* bare monoclinic HfO2(-111), C atom (bonded to 3 H and C; one of 2 alike) of intact adsorbed acetone, coverage 0.76 per nm²: r²SCAN on r²SCAN+rVV10 geometries (remark: a bond of the surface opens) Q_Bader of C (ground state) 0.01 e, final-state partial charge on C from Bader analysis, including the charge of the core hole -1.12 e, increase in the adsorbate's Bader electron population with the core hole (an overestimate of the charge transfer) 0.21, CLS_max − CLS_min for C 1s over like atoms (initial state) 0.29 eV
* O-terminated TiN(111) (1 ML of O on the sites of the next N layer, with H on one third of the O atoms), C atom (in C11H24HfN3, which has no bond to the surface; bonded to 3 H and N; one of 6 alike) of reacted HfCp(NMe2)3 (turned into C11H24HfN3 (with H from the slab, with no bond to the surface)), coverage 0.62 per nm²: r²SCAN on r²SCAN+rVV10 geometries (remark: an idealized termination; other products may be lower) Q_Bader of C (ground state) 0.26 e, CLS_max − CLS_min for C 1s over like atoms (initial state) 0.64 eV
* clean m-ZrO2(-111), C atom (bonded to 2 H, C and Ga; C-C 1.53 Å, C-Ga 2.00 Å) of intact adsorbed GaEt3, coverage 0.75 per nm²: r²SCAN on r²SCAN+rVV10 geometries Q_Bader of C (ground state) -0.27 e, final-state partial charge on C from Bader analysis, including the charge of the core hole -1.11 e, increase in the adsorbate's Bader electron population with the core hole (an overestimate of the charge transfer) 0.14
* α-cristobalite SiO2(101) with 4.9 single silanols per nm², C atom (in C7H9MgO3; bonded to H and 2 C; C-C 1.37 to 1.50 Å) of the adsorbed product of the step O-Mg(EtCp)* + O3 → O-Mg(EtCpO3)* (earlier: Mg(EtCp)2 binds at O-H and loses EtCp as EtCpH), coverage 0.61 per nm²: r²SCAN on r²SCAN+rVV10 geometries (remark: the product may have lower forms) Q_Bader of C (ground state) -0.05 e, final-state partial charge on C from Bader analysis, including the charge of the core hole -1.24 e, increase in the adsorbate's Bader electron population with the core hole (an overestimate of the charge transfer) 0.12